Calculated properties

compound, system, method, remark, result
amorphous SiO2 with 4.1×10¹⁴ OH/cm², "Mo(CO)6 adsorbed on a full inhibitor layer of acetic acid (bound by AcOH + OH* → C2H3O2* + H2O; 3.4 per nm²), less one molecule per cell,, surface cell area 1.45 nm²", transition-state theory on r2SCAN+rVV10, not checked against measurements; one patch of a glass that a learned potential made; the slab has a lower form; with estimated vibrations, Arrhenius parameter Ea of molecular desorption at 250 °C 0.54 eV; log10 of the frequency factor for molecular desorption in s⁻¹ at 250 °C 16.4; log10 of the rate coefficient for molecular desorption in s⁻¹ at 150 °C 10.0; log10 of the rate coefficient for molecular desorption in s⁻¹ at 250 °C 11.2; log10 of the rate coefficient for molecular desorption in s⁻¹ at 350 °C 12.1
"amorphous Si3N4, surface groups: 4.3 NH2/nm² + 4.3 NH/nm²", "trimethoxy(phenyl)silane adsorbed, surface cell area 1.16 nm²", transition-state theory on ωB97M-V//r2SCAN+rVV10, not checked against measurements; one patch of a glass that a learned potential made; the reference surface relaxed to a lower form; the slab has a lower form, Arrhenius parameter Ea of molecular desorption at 250 °C 0.98 eV; log10 of the rate coefficient for molecular desorption in s⁻¹ at 150 °C 6.8; log10 of the rate coefficient for molecular desorption in s⁻¹ at 250 °C 9.1; log10 of the rate coefficient for molecular desorption in s⁻¹ at 350 °C 10.6; log10 of the rate coefficient for molecular desorption in s⁻¹ at 450 °C 11.6
bare W(110), "MoCl5 adsorbed on a full inhibitor layer of 3-hexyne (bound by hexyne → C6H9* + ½ H2; 3.4 per nm²), 1.48 nm² cell", transition-state theory on r2SCAN+rVV10, "not checked against measurements; each molecule is taken to wait as the bound ion; the adsorbed precursor is ionized, so this holds only at about one per cell; with estimated vibrations", Arrhenius parameter Ea of molecular desorption at 400 °C 1.41 eV; log10 of the frequency factor for molecular desorption in s⁻¹ at 400 °C 16.8; log10 of the rate coefficient for molecular desorption in s⁻¹ at 250 °C 3.2; log10 of the rate coefficient for molecular desorption in s⁻¹ at 400 °C 6.3; log10 of the rate coefficient for molecular desorption in s⁻¹ at 550 °C 8.2
amorphous HfO2 with 6.7 OH per nm², "tetrakis(dimethylamido)hafnium adsorbed on a full inhibitor layer of CF3COOH (bound by CF3COOH + OH* → C2O2F3* + H2O; 4.2 per nm²), less one molecule per cell,, 1.19 nm² cell", transition-state theory on r2SCAN+rVV10, not checked against measurements; one patch of a glass that a learned potential made; with estimated vibrations, Arrhenius parameter Ea of molecular desorption at 250 °C 0.84 eV; log10 of the frequency factor for molecular desorption in s⁻¹ at 250 °C 19.1; log10 of the rate coefficient for molecular desorption in s⁻¹ at 150 °C 9.1; log10 of the rate coefficient for molecular desorption in s⁻¹ at 250 °C 11.0; log10 of the rate coefficient for molecular desorption in s⁻¹ at 350 °C 12.3
bare Ru(0001), "Hf(NO3)4 adsorbed on a full inhibitor layer of butanethiol (bound by BuSH → C4H9S* + ½ H2; 5.7 per nm²), 1.57 nm² cell", transition-state theory on optB88-vdW//r2SCAN+rVV10, "not checked against measurements; the adsorbed precursor is ionized, so this holds only at about one per cell; with estimated vibrations", Arrhenius parameter Ea of molecular desorption at 250 °C 0.91 eV; log10 of the rate coefficient for molecular desorption in s⁻¹ at 150 °C 6.7; log10 of the rate coefficient for molecular desorption in s⁻¹ at 250 °C 8.8; log10 of the rate coefficient for molecular desorption in s⁻¹ at 350 °C 10.2
amorphous Al2O3 with 7.2×10¹⁴ OH/cm², "methanethiol adsorbed, surface cell area 1.11 nm²", transition-state theory on r2SCAN+rVV10, not checked against measurements; one patch of a glass that a learned potential made; the slab has a lower form, Arrhenius parameter Ea of molecular desorption at 250 °C 0.68 eV; log10 of the frequency factor for molecular desorption in s⁻¹ at 250 °C 16.6; log10 of the rate coefficient for molecular desorption in s⁻¹ at 150 °C 8.5; log10 of the rate coefficient for molecular desorption in s⁻¹ at 250 °C 10.1; log10 of the rate coefficient for molecular desorption in s⁻¹ at 350 °C 11.1; log10 of the rate coefficient for molecular desorption in s⁻¹ at 450 °C 11.9
bare Mo(110) surface, "tetrakis(dimethylamido)hafnium adsorbed on a full inhibitor layer of bis(dimethylamino)dimethylsilane (bound by SiMe2(NMe2)2 → SiC6H17N2* + ½ H2; 2.0 per nm²), less one molecule per cell,, surface cell area 1.54 nm²", transition-state theory on rev-vdW-DF2//r2SCAN+rVV10, "not checked against measurements; the inhibitors move aside, over an unknown barrier; with estimated vibrations", Arrhenius parameter Ea of molecular desorption at 250 °C 1.14 eV; log10 of the rate coefficient for molecular desorption in s⁻¹ at 150 °C 9.4; log10 of the rate coefficient for molecular desorption in s⁻¹ at 250 °C 12.1